Calculated properties

When HfMoC (P31m) is calculated with PET-OMat-S (machine-learned potential) (remark: without LO-TO splitting), the highest optical phonon frequency at Γ is 622 1/cm.

When Ge2BiGaSe5 (#8) (constrained to the Ge2BiSbSe5 lattice) is calculated with PET-OMat-S (machine-learned potential) (remark: without LO-TO splitting), the highest optical phonon frequency at Γ is 236 1/cm.